Simulation summary

## AlCl3 on the dehydroxylated, siloxane-bridged α-quartz SiO2(0001) surface, molecular adsorption, coverage 0.70 nm⁻²
RPA+rSE@PBEsol//r2SCAN+rVV10 results
remark: not checked against measurements; counts from the monomer, though the vapour can be largely dimers
E_slab+ads − E_slab − E_ads,free: -0.68 eV

## clean Cu(111) surface, reaction CoCp2 → C10H9Co* + H* (by C-H scission; CoCp2 = bis(cyclopentadienyl)cobalt) at a full inhibitor layer of aniline (bound by aniline → C6H6N* + ½ H2; 5.4 per nm²), less one molecule per cell,, 1.48 nm² supercell
r2SCAN+rVV10 results
remark: not checked against measurements
adsorbed-product state energy with respect to the isolated reactants: 1.69 eV